Calculated properties

rev-vdW-DF2 predicts that MoW₂ZrSe₃S₅ (No. 6) (-0.5% uniaxial strain along [100]) has a calculated energy band gap of 0.0 eV. rSCAN gives Ni₂CoSi₂ (No. 139) (on the lattice of WNi2Si2) a calculated energy band gap of 0.0 eV. r2SCAN gives Hf3Ru4Ge4 (Immm) a calculated energy band gap of 0.0 eV. HSE06@PBE predicts that Li14P2N6O3 (P-3) (+1.2% biaxial strain in the (0001) plane) has a calculated energy band gap of 5.1 eV. HSE06 predicts that SrAl2S4 (I422) has a calculated energy band gap of 5.0 eV. GW (G0W0 from r²SCAN) predicts that BaSbTe2F (P21/c) has a calculated energy band gap of 1.1 eV. HSE06 gives AlInCaSe₄ (No. 82) a calculated energy band gap of 3.3 eV. HSE06 gives CoZrSi (No. 62) a calculated energy band gap of 0.0 eV.